1. VSiC2 (P6_3mc): DFT (r2SCAN) lattice parameter a 3.099 Å, cell length c 10.51 Å, density 3.917 g/cc, average nearest-neighbor distance ⟨d_NN⟩ 1.905 Å, d_min(Si–first shell) 1.880 Å, maximum distance from Si to its first-shell neighbors 1.922 Å
2. ordered In0.2Ga0.4Al0.4N (R3m): DFT (PBEsol) (remark: without LO-TO splitting) top zone-centre optical mode 804 1/cm
3. SnCdZn2O4 (Pm): DFT (PBEsol) (remark: doubtful) reciprocal of the direction-averaged inverse hole effective mass 0.756 m_0
4. HfMoS4 (P-6m2): optB88-vdW E_f -1.41 eV/atom
5. ordered Ge0.5Si0.5O2 (P6_3): PBE0@PBE calculated band gap 6.88 eV
6. ordered Si0.5Ge0.5 (Cm): DFT (PBE) lattice parameter a 20.61 Å, b-axis length 3.973 Å, cell length c 6.868 Å, density 3.785 g/cc, average nearest-neighbor distance ⟨d_NN⟩ 2.409 Å, angle between the a and c axes of the conventional cell 109.4 deg
7. MgZrO3 (P4mm): vdW-DF conduction-band effective mass 0.46 m_0
8. cubic Si3N4: HSE06@PBE calculated minimum direct band gap 4.730 eV; vs expt.: band gap = 5.05 eV (γ, spinel, direct)